TiNb15 (Pm-3m); r2SCAN meta-GGA; a-axis lattice constant: 6.598 angstrom; density: 8.333 g/cc; ⟨dNN⟩: 2.850 angstrom; shortest Ti nearest-neighbour distance: 2.870 angstrom; distance from Ti to its farthest first-shell neighbor: 2.870 angstrom
C13H16Ru (P-1, No. 2); r2SCAN+rVV10; computed band-gap energy: 3.39 eV
ordered Mg0.4Cd0.4Hg0.2Te (Cm, No. 8), -1% (001) biaxial strain; HSE06 hybrid DFT; computed band-gap energy: 1.75 eV
GeSb4S7 (P-3m1, No. 164); r2SCAN0; computed band-gap energy: 1.53 eV
C2H10N2O5 (P21212), at 4 GPa; DFT-LDA (remark: doubtful); direction-averaged hole mass mh (harmonic mean): 4.089 m_e
MgScPt2Ga2 (P-3m1, No. 164); HSEsol; computed band-gap energy: 0.00 eV
Ti2Nb2CrN5 (R-3m, No. 166), R-3m-ordered, unlike-pair fraction 14%; MACE-MPA-0 (machine-learned potential); configurational energy relative to the ordered R-3m structure containing 29% unlike pairs: 17.03 meV atom⁻¹
MnCoZn2 (I4/mmm, No. 139); DFT (PBEsol); V/N: 12.2 Å^3/atom
C2CuN2Se2 (C2/m), at 1 GPa; r2SCAN+D3(BJ); V/N: 16.9 Å^3/atom
Ta4ZnTlC2 (P-6m2, No. 187); r2SCAN meta-GGA; density of states within about 0.2 eV of the Fermi energy: 0.376 states/eV per atom
MgTi3Ru4 (R-3m), +2% biaxial strain in the (0001) plane; r2SCAN meta-GGA; a-axis lattice constant: 4.436 angstrom; lattice parameter c: 20.71 angstrom; density: 8.075 g/cc; ⟨dNN⟩: 2.570 angstrom; shortest Ru nearest-neighbour distance: 2.509 angstrom; distance from Ru to its farthest first-shell neighbor: 3.074 angstrom
Si9C7 (R3m, No. 160); r2SCAN+rVV10; computed band-gap energy: 0.00 eV